Simulation summary

According to LAK, Co2NiPtB4 (Cm) (remark: doubtful: it includes the strain energy of another functional's geometry) has an E_form of -0.02 eV atom⁻¹.
At the SevenNet-0 (machine-learned potential) level, Rb2IrO2F4 (C2/m) shows an E_form of -1.85 eV atom⁻¹.
According to r2SCAN+D3(BJ), MgSc2Br6 (C2/m) has an E_form of -1.92 eV atom⁻¹.
At the TM level, HfTaSSe3 (Pm) (remark: doubtful: it includes the strain energy of another functional's geometry) shows an E_form of -1.15 eV atom⁻¹.
At the HSE06 level, AuCu2Zn (I4/mmm) (remark: doubtful: it includes the strain energy of another functional's geometry) shows an E_form of -0.14 eV atom⁻¹.
According to rVV10, U4ReOsAl6 (P-3m1) (remark: doubtful: it includes the strain energy of another functional's geometry) has an E_form of -0.26 eV atom⁻¹.
According to PBEsol, TaIr (I41/amd) has an E_form of -0.51 eV atom⁻¹.
At the HSE06 level, TiNb3Si2 (Fmm2) (remark: doubtful: it includes the strain energy of another functional's geometry) shows an E_form of -0.72 eV atom⁻¹.
At the AM05 level, Ca3Cu4Si2 (C2/m) (remark: doubtful: it includes the strain energy of another functional's geometry) shows an E_form of -0.24 eV atom⁻¹.
At the r2SCAN+SOC level, Ba2PdGe (R3m) (remark: doubtful: it includes the strain energy of another functional's geometry) shows an E_form of -0.67 eV atom⁻¹.
At the LAK level, SnGeSi5C (I-4) shows an E_form of 0.20 eV atom⁻¹.
At the HSE06 level, CaRu2C2 (I4/mmm) (remark: doubtful: it includes the strain energy of another functional's geometry) shows an E_form of 0.07 eV atom⁻¹.
According to HSE06, SrCa2O3 (P-3m1) has an E_form of -2.93 eV atom⁻¹.
According to MS0, HfAuZn4 (P6/mmm) (remark: doubtful: it includes the strain energy of another functional's geometry) has an E_form of -0.27 eV atom⁻¹.
According to OFR2, Hf2CSi (P63/mmc) (remark: doubtful: it includes the strain energy of another functional's geometry) has an E_form of -0.88 eV atom⁻¹.
According to optB88-vdW, Mg2Hg4SeS5 (P1) (remark: doubtful: it includes the strain energy of another functional's geometry) has an E_form of -0.63 eV atom⁻¹.